GaAl3O6 (R3), Si substituting for Ga, 1 in 4
functional: DFT-PBEsol
energy of substitution: 1.45 eV

trigonal Au1 Bi1 Cu1 Sn1 (No. 156), Sb on the Sn site (Sb_Sn), site fraction 1/9
functional: DFT-PBE
energy of substitution: 0.14 eV